Within scalar-relativistic r²SCAN, the isolated neutral Mn–Xe diatomic system (lowest-energy electronic solution found, classical scattering integral over the repulsive part of the pair potential, Xe impact on Mn at rest, energy as E_lab) (remark: not checked against measurements) is found to have a Sn at 339 eV of 655 eV Å², a Sn at 1017 eV of 1210 eV Å², a Sn at 3390 eV of 2120 eV Å² and a Sn at 10170 eV of 3340 eV Å².